First-principles data

rhombohedral ordered Mg0.25Cd0.5Zn0.25Te (space group R3m), Sb replacing Te (next to 1 Cd and 3 Zn), 1/16 substitution
functional: DFT (PBEsol)
calculated widest gap near the Fermi level: 0.867 eV
calculated gap between filled and empty levels: 0.000 eV

GaMnSn, (001)-oriented film, approx. thickness 12 Å, In instead of the outermost Sn
functional: PBEsol+DMFT
largest lasting moment of a d shell in the paramagnet: 2.661 μB
largest instantaneous moment of a d shell: 3.045 μB

monoclinic CrMo2N6Ta2W (space group Cm)
functional: DFT (r2SCAN)
density: 12.06 g/cm³
mean distance to the nearest neighbour: 2.138 Å
lattice constant a: 14.78 Å
lattice constant b: 2.866 Å
lattice constant c: 5.681 Å
β of the conventional cell: 90.09 °

Ir5Pt (space group P4/mmm), (101) surface, 10.6 Å film
functional: MS-PBEl
remark: doubtful: it includes the strain energy of another functional's geometry
surface energy: 2.81 J/m²

RbAuS2O8 (space group P-1), neutral H interstitial, 36-atom cell
functional: DFT (r2SCAN)
net spin moment of the cell: 1 μB
largest spin moment on one atom: 0.521 μB

triclinic Ba2BrCClN2 (space group P1)
functional: DD-r²SCANH
calculated band gap: 6.37 eV

triclinic Ge2PS3Sc6 (space group P-1)
functional: hybrid DFT (HSE06)
density of states within about 0.4 eV of the Fermi level: 0.181 states/eV per atom

monoclinic AlCo2NiPt2 (space group C2/m)
functional: DFT (PBEsol)
remark: without LO-TO splitting
top optical phonon: 351 cm⁻¹

monoclinic FO3PSr (space group P21/c), H replacing F, 1/4 substitution
functional: DFT (r2SCAN)
lattice constant a: 6.707 Å
lattice constant b: 7.092 Å
lattice constant c: 8.728 Å
mean distance from the doped site to its nearest neighbour: 1.410 Å
change in volume per atom: -0.444 %

Al5As3Sb2 (space group Cm), (010) surface, 4.2 Å film
functional: DFT (PBEsol)
surface energy: 0.59 J/m²

(10-11)-oriented rhombohedral Ag2Li2P2Sr surface (space group R-3m), thickness t = 11.0 Å
functional: DFT (r2SCAN)
ionization potential: 3.56 eV

ZrV4Mo (space group F-43m)
functional: DFT (r2SCAN)
lattice constant a: 7.151 Å